Calculated properties

## In-Ga-Zn oxide (amorphous, 4:1:1 metal atomic ratio), O atom (bonded to 3 In at 2.06 to 2.09 Å) (the lower in coupling of 2 such), defect-free, quenched sample 1
HSE06 on r²SCAN geometries results
remark: such values missed their lab check; a learned potential made the glass
quadrupole coupling C_Q of ¹⁷O: 3.63 MHz

## cubic diamond (carbon), nitrogen at an interstitial site (N_{i}), charge +1, no free-carrier scattering, 1e20 defects/cm³
HSE06 (partly with r²SCAN force constants) + T-matrix and Boltzmann transport results
remark: the same calculation in r2SCAN missed its lab check on dopants that give free carriers; from a small supercell, whose images affect the defect strongly
lattice thermal conductivity at 300 K (free paths limited by boundaries to 20 nm): 61.3 W/(m K)
lattice thermal conductivity at 300 K (free paths limited by boundaries to 100 nm): 156 W/(m K)
lattice thermal conductivity at 300 K (free paths limited by boundaries to 1000 nm): 285 W/(m K)

## tetragonal strontium titanium oxide, copper-on-titanium substitution (CuTi), charge -1, spin 1, about C1 symmetry, nucleus: Cu with 6 O at 1.97 to 2.00 Å, part of the defect and with the most spin
DD-PBE0 on HSE06 geometries results
remark: transition-metal guests' couplings missed their lab check; much of the isotropic part may be the PAW potential's error; some of the distortion may be the host's own; the orbital term is left out, and may be large
isotropic ⁶³Cu hyperfine coupling a: -255 MHz

## F⁻-induced Si–N bond scission in SiH(OH)2-NHSiH3 (a cluster representing silicon nitride) in water, 3 further explicit waters, etchant at 1 mol/L, associative path
r²SCAN-D4/SMD//B3LYP-D4 results
remark: this method missed its lab check; ωB97M-V's Si-N barriers are far below those from measured etch rates
Gibbs energy barrier at 25 °C (largest rise from the reactants or any minimum reached first): 46.7 kJ/mol
log10 of the Eyring rate per bond in s⁻¹ (25 °C, 1 mol/L of etchant): 4.6

## dissociation of adsorbed C2H4 into adsorbed CH2CH and H on Ni(111)
optB88-vdW//rev-vdW-DF2 results
remark: not checked against measurements
reaction energy (each species adsorbed separately): 0.08 eV

## cubic aluminium (Al) [Fm-3m], freestanding 0.69-nm-thick (111)-oriented thin film, 3 atomic layers, 300 K, current along [10-1]
PBEsol on rescaled r²SCAN geometries results
remark: not checked against measurements
ballistic conductance per width: 11.1 G₀/nm
ballistic conductance per cross-sectional area: 1.23 ×10¹⁵ S/m²
ratio to the bulk's ballistic conductance per area: 0.846
ratio to the bulk's conductivity (at the same constant relaxation time): 0.705

## Mg3Ir [P63/mmc], r2SCAN structure
r²SCAN + Boltzmann transport with a constant mean free path results
remark: this method missed its lab check
apparent carrier density from the size of the mean Hall coefficient at 295 K: 5.61 ×10²² cm⁻³
Hall mobility at 295 K per nm of mean free path: 0.726 cm²/(V s)

## HfI4 on (2×1) Si0.5Ge0.5(100) with the dimer dangling bonds saturated by hydrogen, one H per dimer atom, coverage 0.82 per nm², intact
RPBE-D3//r²SCAN+rVV10 results
remark: not checked against measurements; one random arrangement of the alloy
adsorption energy (negative if bound): -0.60 eV

## fluorinated rutile SnO2(110), with 4.7 terminal F and 4.7 bridging F per nm², etch step *SnF + *O + HF(g) + HF(g) → *SnF-F + *O-H + HF(g) (HF splitting its H-F bond over SnF and O, with a second HF as the proton's relay), 1.29 nm² cell
rev-vdW-DF2//r²SCAN+rVV10 results
remark: not checked against measurements; a higher saddle may lie on the way; sensitive to the slab's thickness; the saddle covers only a later part of the step
activation barrier (from the adsorbed state): 1.34 eV
transition-state energy (relative to the separated reactants): 0.58 eV

## α-quartz silicon dioxide [P3221], selenium-on-oxygen substitution (SeO), net spin 2 μB at charge +2 and 1 μB at charge +1, in a metastable form at charge +1
HSE06 results
remark: the spin is unsure
transition level above valence band (+2/+1): 1.65 eV
transition level below conduction band (+2/+1): 6.17 eV

## prereaction complex for the ligand exchange TaBr5(g) + AlH(CH3)2(g) → TaHBr4(g) + Al(CH3)2Br(g), singlet
PW6B95-D3(BJ)//ωB97X-D3(BJ) results
remark: not checked against measurements
enthalpy at 298 K relative to the separated reactants: -78.0 kJ/mol

## polar orthorhombic ZrO2 (space group 29) with cation-site Er at 18.8% and compensating O vacancies on 4.69% of the O sublattice, stress-free, one quasi-random Zr26Er6O61 cell
r2SCAN results
remark: not checked against measurements; the polar phase is strongly distorted; a more distorted form of the stress-free polar phase is lower
Hill bulk modulus: 190 GPa
Hill shear modulus: 80 GPa

## MoO(OH)I2 adsorbed on the Mo (321) facet
rev-vdW-DF2 results
remark: a bond is so stretched that an adsorbate may be little more than its pieces; some starts fell apart, so it may be short-lived
shortest bond from adsorbate Mo to surface Mo: 2.52 Å
shortest bond from adsorbate I to surface Mo: 2.82 Å
shortest bond from adsorbate O to surface Mo: 1.94 Å
Mo-I bond length within the adsorbate: 3.04 Å
longest Mo-O bond length within the adsorbate: 2.14 Å
O-H bond length within the adsorbate: 0.98 Å

## thermal ALD of Rh on Rh(211) from Rh(C2H4)2Cp, then H2O, doses: 10 Pa for 2 s then 100 Pa for 10 s, with 5 s purges
a mean-field microkinetic model on rev-vdW-DF2 (worse than guessing on published processes) results
remark: this model missed its lab check; every site acts as a step edge in the model; the precursor already loosens a ligand as it lands; the model has no sink for the precursor's carbon, so any that stays limits growth; self-limited growth
net Rh growth per cycle (300 °C): 2.4 atoms/nm²
net Rh growth per cycle (400 °C): 2.5 atoms/nm²

## aqueous conversion of [Ti(OH)3(H2O)3] (octahedral, doublet) to [Ti(OH)3(H2O)] (tetrahedral, doublet), balanced by liquid water
r²SCAN-D4/SMD//B3LYP-D4 with no outer waters results
remark: not checked against measurements
standard Gibbs energy change at 25 °C: 19.1 kJ/mol

## substitutional Ta on one Si site 4.2 Å below the Si-terminated TaSi2(10-12) surface
BEEF-vdW on rescaled rev-vdW-DF2 geometries results
remark: the same calculation in rev-vdW-DF2 missed its lab check on pure metals
substitution energy (Ta taken from solid Ta, Si returned to solid Si): 1.84 eV

## SiHI3(a) → SiI3(a) + H(a) on the Si-terminated (111) face of NiSi2
rev-vdW-DF2 results
Si-H distance in the transition state (breaking bond): 1.80 Å
magnitude of the transition state's imaginary frequency (rigid slab): 77 cm-1
net Bader charge on the adsorbate in the transition state: -0.43 e
zero-point correction to the forward barrier: -0.11 eV

## gaseous BCl2I, name: dichloroiodoborane
ωB97M-V without VV10//ωB97X-D3(BJ) results
remark: not checked against measurements
mean static electronic polarizability: 11.3 Å³

## a-Si3N4 with an areal density of 4.3 per nm² for NH2 and 4.3 per nm² for NH, tetrakis(tert-butoxo)hafnium adsorbed on a full inhibitor layer of acetylacetone (enol) (bound by Hacac + NH2* → C5H7O2* + NH3; 3.4 per nm²), less one molecule per cell,, 1.16 nm² cell
rev-vdW-DF2//r²SCAN+rVV10 results
remark: not checked against measurements; crowded by its periodic images; one patch of a glass that a learned potential made; the slab has a lower form
molecular adsorption energy (negative if bound): -1.20 eV

## an extra Tl atom in amorphous Si3N4, mean over cells' lowest sites
r²SCAN+rVV10 on r²SCAN geometries results
remark: not checked against measurements; a learned potential made the glass; charge or spin leaves the guest in some cells; the guest binds to a flaw of the glass in some cells; inside a band
transition level above valence band (+3/+2): -0.33 eV

## B3-type GaN with cation-site occupancies of 25% Zn and 25% Hf, stress-free, one quasi-random Ga24Zn12Hf12N48 cell
r²SCAN+rVV10 results
effective coordination number of Ga: 3.9
mean bond length of Ga: 1.956 Å
effective coordination number of Hf: 4.0
mean bond length of Hf: 2.042 Å
effective coordination number of Zn: 3.9
mean bond length of Zn: 2.038 Å

## Cu(acac)2 adsorbed on Cu(111), acac: acetylacetonate
rev-vdW-DF2 results
shortest bond from adsorbate Cu to surface Cu: 2.41 Å
shortest bond from adsorbate O to surface Cu: 2.05 Å
shortest bond from adsorbate C to surface Cu: 2.33 Å
longest C-C bond length within the adsorbate: 1.51 Å
longest Cu-O bond length within the adsorbate: 2.11 Å
longest C-O bond length within the adsorbate: 1.30 Å

## isolated neutral N–Tl diatomic system, lowest electronic state found, positive if the Tl end is positive
scalar-relativistic r²SCAN results
dipole moment (1.1 Å apart): 0.92 D
dipole moment (1.2 Å apart): 1.72 D
dipole moment (1.3 Å apart): 2.40 D
dipole moment (1.4 Å apart): 2.95 D
dipole moment (1.5 Å apart): 3.40 D
dipole moment (1.6 Å apart): 3.77 D

## C2H4 on Mo/N-terminated β-Mo2N(001)
RPBE//rev-vdW-DF2 results
remark: the same calculation in rev-vdW-DF2 missed its lab check on binding energies
harmonic free energy of adsorption at 10 Pa (200 °C): 0.65 eV
harmonic free energy of adsorption at 10 Pa (300 °C): 0.90 eV
harmonic free energy of adsorption at 10 Pa (400 °C): 1.15 eV